DFT results

boron nitride (BN) [F-43m], interstitial Si diffusion, path: the lowest for long-range travel, charge +2 by HSE06 (remark: a rival form or path lies close; not checked against measurements) → migration volume (positive if pressure raises the barrier) -1.6 Å³, lowest slope of migration energy vs. tensile biaxial strain in the (001) plane among hop orientations 7 meV/%, strain derivative of the migration barrier for biaxial strain in the (001) plane (tensile positive), maximum over orientations 157 meV/%, lowest (signed) strain coefficient of the migration energy among orientations, under uniaxial tension along [110] -103 meV/%, largest (most positive) strain coefficient of the migration energy among orientations, under uniaxial tension along [110] 174 meV/%
α-quartz germania [P3121], interstitial Pt diffusion, path: the lowest for long-range travel along one line, charge 0 by PBEsol (remark: a rival form or path lies close; not checked against measurements) → migration volume (positive if pressure raises the barrier) 5.4 Å³, rate of change of the diffusion barrier with equibiaxial tensile strain in the (001) plane -38 meV/%, lowest (signed) strain coefficient of the migration energy among orientations, under uniaxial tension along [100] -28 meV/%, largest (most positive) strain coefficient of the migration energy among orientations, under uniaxial tension along [100] -1 meV/%
monoclinic ZrO2 [P21/c], Ta migration by the interstitial mechanism, path: the lowest for long-range travel along one line, charge +2 by HSE06 (remark: a rival form or path lies close; not checked against measurements) → migration volume (positive if pressure raises the barrier) 0.5 Å³
sphalerite (zinc sulphide), interstitial As diffusion, path: the lowest for long-range travel, charge -1 by r2SCAN (remark: a rival form or path lies close; not checked against measurements) → migration volume (positive if pressure raises the barrier) -3.3 Å³, lowest slope of migration energy vs. tensile biaxial strain in the (001) plane among hop orientations -76 meV/%, strain derivative of the migration barrier for biaxial strain in the (001) plane (tensile positive), maximum over orientations 120 meV/%, lowest (signed) strain coefficient of the migration energy among orientations, under uniaxial tension along [110] -39 meV/%, largest (most positive) strain coefficient of the migration energy among orientations, under uniaxial tension along [110] 89 meV/%
niobium (Nb), Nb-vacancy-assisted migration of Nb-site Au, path: the lowest for long-range travel by RPBE (remark: an unconfirmed saddle; the same calculation in PBEsol missed its lab check) → migration volume (positive if pressure raises the barrier) 1.2 Å³, lowest slope of migration energy vs. tensile biaxial strain in the (110) plane among hop orientations -66 meV/%, strain derivative of the migration barrier for biaxial strain in the (110) plane (tensile positive), maximum over orientations 53 meV/%, strain coefficient of the migration energy under uniaxial tension along [100] -4 meV/%
cubic yttria, Y-vacancy-assisted migration of Y-site Zn, path: the lowest for long-range travel, charge -4 by PBEsol (remark: the pair may not be bound; a rival form or path lies close; not checked against measurements) → migration volume (positive if pressure raises the barrier) -7.3 Å³, lowest slope of migration energy vs. tensile biaxial strain in the (001) plane among hop orientations -27 meV/%, strain derivative of the migration barrier for biaxial strain in the (001) plane (tensile positive), maximum over orientations 223 meV/%, lowest (signed) strain coefficient of the migration energy among orientations, under uniaxial tension along [110] -54 meV/%, largest (most positive) strain coefficient of the migration energy among orientations, under uniaxial tension along [110] 122 meV/%
alpha-beryllium oxide, O-vacancy-assisted migration of O-site Cl, path: the lowest for long-range travel within one plane, charge +3 by HSE06 (remark: the pair may not be bound; a rival form or path lies close; not checked against measurements) → migration volume (positive if pressure raises the barrier) 2.6 Å³, rate of change of the diffusion barrier with equibiaxial tensile strain in the (001) plane -78 meV/%, lowest (signed) strain coefficient of the migration energy among orientations, under uniaxial tension along [100] -53 meV/%, largest (most positive) strain coefficient of the migration energy among orientations, under uniaxial tension along [100] 18 meV/%
zinc-blende GaP [F-43m], Zn migration by the interstitial mechanism, path: the lowest for long-range travel, charge 0 by HSE06 (remark: a rival form or path lies close; not checked against measurements) → migration volume (positive if pressure raises the barrier) -1.4 Å³, lowest slope of migration energy vs. tensile biaxial strain in the (001) plane among hop orientations -19 meV/%, strain derivative of the migration barrier for biaxial strain in the (001) plane (tensile positive), maximum over orientations 65 meV/%, lowest (signed) strain coefficient of the migration energy among orientations, under uniaxial tension along [110] -11 meV/%, largest (most positive) strain coefficient of the migration energy among orientations, under uniaxial tension along [110] 51 meV/%